Computed values

Within r2SCAN, a (101)-oriented tetragonal Y₄Sc₃ surface [I4/mmm, tetragonal] (d_slab = 13.6 Å) is found to have a calculated band gap Eg of 0.00 eV. Within rSCAN, monoclinic Al₈As₃PSb₄ [C2, monoclinic] (remark: doubtful: it includes the strain energy of another functional's geometry) is found to have an E_form of -0.45 eV atom⁻¹. Fe replacing Ge (Fe_Ge) (6-fold site) in titanite-type CaGe₂O₅ [C2/c, monoclinic] (site fraction 1/8) was studied in LDA, where its calculated energy of the lowest unoccupied state relative to the highest occupied state equals 0.313 eV. Within PBEsol, a neutral Pd-on-Bi antisite (4-fold site) in Sr2Pd4GeBi3 [P-4m2] (30-atom cell, from the pure elements) is found to have an E_form of 0.61 eV.